First-principles data

| Formula | System | Functional | Remark | min. Zr-N bond distance [Å] | Largest bond length d(Zr–N) [Å] | Bond length between adsorbate Zr and surface N [Å] | Vertical position with respect to the top non-H surface atom prior to adsorption [Å] |
|---|---|---|---|---|---|---|---|
| bare cubic TaN(100), distorted | Zr atom (bonded to 4 N, and to N of the surface) of intact adsorbed Zr(NEtMe)4, coverage 0.65 per nm² | r2SCAN+rVV10 | the thin slab distorts; the surface is metastable, as it has a lower form | 2.11 | 2.33 | 2.09 | 2.1 |